Calculated properties

rev-vdW-DF2//r2SCAN+rVV10 run on tBuOH adsorbed on fluorinated monoclinic HfO2(-111), with 18.3 F per nm², coverage 0.76 per nm², intact (remark: not checked against measurements; the surface is metastable, as it has a lower form; a bond of the surface opens) finished: Ead (negative values indicate attraction to the surface) = -1.18 eV
RPBE//r2SCAN+rVV10 run on (10-14)-oriented NiCl2 surface, reaction Ni* + Cl* + CF3COOH(g) → Ni(CF3COO)* + HCl(g) at a top Ni atom (originally bonded to 5 Cl), lateral cell area of 1.44 nm² (remark: not checked against measurements) finished: ΔE of ligand uptake = 0.78 eV
HSE06 run on hexagonal La2O3 in P-3m1, vacancy of O next to interstitial H, in its lowest form at each charge (remark: the spin is unsure; the supercell may bias an open shell's anisotropy; not checked against measurements) finished: formation energy relative to the unstrained crystal at -1.5% hydrostatic volume strain, charge -2, Fermi energy at the valence band edge = 61 meV, formation energy relative to the unstrained crystal at +1.5% hydrostatic volume strain, charge -2, Fermi energy at the valence band edge = -73 meV, strain-induced shift in formation energy under -2% in-plane biaxial strain on (001), q = -2, EF = E_VBM = 105 meV, strain-induced shift in formation energy under +2% in-plane biaxial strain on (001), q = -2, EF = E_VBM = -354 meV, strain-induced shift in formation energy for charge state q = -2 with EF at the valence band maximum, uniaxial stress along [100], ε = -1% = -55 meV, strain-induced shift in formation energy for charge state q = -2 with EF at the valence band maximum, uniaxial stress along [100], ε = +1% = -48 meV
RPBE on r2SCAN+rVV10 geometries run on wurtzite-type AlN(0001) capacitor with Ti-terminated TiN(111) electrodes at zero bias, single-domain slab with 12 cation planes, TiN in the NaCl structure strained to fit it, atomically abrupt interfaces (remark: the same calculation in r2SCAN+rVV10 missed its lab check; sensitive to spin; includes any change in the interface's bonding) finished: switching-induced shift of the electron injection barrier (P away from minus toward the electrode) = -0.33 eV
DD-PBE0 run on interstitial H2 in amorphous Ga-Zn-O (Ga:Zn = 1:1), averaged over void-adjacent sites (remark: a learned potential made the glass; not checked against measurements) finished: lowest reaction barrier for forming a metal–hydrogen bond and a hydroxyl from H2 in a single step at charge 0 = 0.68 eV, barrier height of the easiest single hop of H2 to a new site, charge state 0 = 0.75 eV
HSE06-D3(BJ)//r2SCAN+rVV10 with a CCSD(T) cluster correction run on a-SiO2 surface with OH coverage of 4.1 nm⁻², etch step (*O)2Si(OH)2 + H2O(g) → (*O)Si(OH)3 + *OH (H2O breaking the Si-O back bond, with a neighbouring group of the surface as the proton's relay; once the site has reacted with 1 H2O), at the Si atom initially coordinated to four O atoms at 1.62, 1.63, 1.63 and 1.64 Å, breaking the 1.64 Å bond, 1.45 nm² supercell (remark: r2SCAN+rVV10 missed its lab check on barriers; one patch of a glass that a learned potential made; one site of one small amorphous model; the surface is metastable, as it has a lower form) finished: barrier height ΔE‡ above the adsorbed pre-reaction complex = 2.47 eV, ΔE‡ measured from the separated reactants = 1.76 eV, activation energy of the reverse reaction = 1.93 eV
ωB97M-V//ωB97X-D3(BJ) run on gaseous AuMe2, name: dimethylgold finished: carbon 2p content of the orbital vacated by vertical electron removal = 67 %, gold 5d content of the orbital vacated by vertical electron removal = 23 %, carbon 2s content of the orbital vacated by vertical electron removal = 4 %, r.m.s. radius of the orbital that loses an electron on vertical ionisation = 2.0 Å
r2SCAN run on amorphous oxide of In and Zn in the atomic ratio 1:3, Zn atom (bonded to 4 O at 1.93 to 2.05 Å), defect-free quenched configuration #2 (remark: such values missed their lab check; a learned potential made the glass) finished: C_Q (e²qQ/h) of ⁶⁷Zn = 18.4 MHz, quadrupolar asymmetry parameter ηQ = 0.76
PBE0-D3(BJ) run on gaseous AlMe2(OEt) finished: d(Al-C), centre to ligand = 1.944 Å, d(Al-O), centre to ligand = 1.698 Å, IAO charge on the central Al = 1.26 e, Bader partial charge on the Al centre = 2.36 e
r2SCAN+rVV10 run on SiMe3(NMe2) adsorbed on amorphous Si3N4 with 4.3 NH2 and 4.3 NH per nm², coverage 0.86 per nm², intact (remark: one small patch, and a learned potential made the glass; the surface is metastable, as it has a lower form) finished: E_def(surface) = 0.07 eV, adsorbate distortion energy = 0.02 eV, E_int between the deformed adsorbate and surface = -0.80 eV, nonlocal dispersion component of E_ads = -0.42 eV
r2SCAN-D4//ωB97X-D3(BJ) run on ionizing electron–Zr(NH2)3 collision producing Zr(NH2)2 + NH2⁺ + 2e in the gas phase (remark: not checked against measurements; a ground state's spin is unsure) finished: thermodynamic energy threshold E_thr at 0 K = 15.49 eV
HSE06 run on single oxygen vacancy with 2 extra H near the amorphous SiO2/amorphous InGaZnO4 heterointerface (model 2), 2.3 Å into the a-InGaZnO4 from interface 1 (remark: one site in one model) finished: total spin moment in charge state 0 = 0.00 μB
HSE06 on r2SCAN geometries run on melt-quenched amorphous InGaZnO4 (quench rate 3 K/ps), Zn atom (bonded to 4 O; 3.98 Å from the defect) at interstitial H (charge -1; as H on metal; nearest metals In at 1.8 Å, Zn at 1.9 Å, Zn at 2.1 Å, Zn at 2.3 Å and In at 3.2 Å) (remark: such values missed their lab check; a learned potential made the glass; usually not the lowest form at this charge; includes a lasting rearrangement of the glass) finished: C_Q (e²qQ/h) of ⁶⁷Zn = 14.1 MHz
r2SCAN on r2SCAN+rVV10 geometries run on gaseous trimethylindium (InMe3), C atom (bonded to 3 H and In; one of 3 alike), isolated molecule finished: initial-state Bader charge of C (no core hole) = -0.38 e, Bader charge on core-ionised C, counting the hole's positive charge = -1.20 e
r2SCAN run on alpha-Al2O3 in R-3c, Cu on Al's site, charge -2, Cu relaxed off the site finished: off-centre shift of copper relative to the lattice site = 0.54 Å
RPBE ΔSCF on r2SCAN+rVV10 geometries run on uncovered (111) face of rhodium, surface Rh atom (bonded to 9 Rh, and to Cl of the adsorbate; level with the adsorbate-free surface's top heavy atom; one of 4 alike) beside reacted SiMe2Cl2 (split into C2H6ClSi (on Rh) and Cl (on Rh)), 1.01 nm⁻² coverage (remark: its lab check passed, but had no case like this; other products may be lower) finished: Rh 3d5/2 XPS peak position on a Fermi-referenced binding-energy scale calibrated with one measured line = 306.88 eV, Rh 3d5/2 binding energy shift relative to the substrate peak = -0.34 eV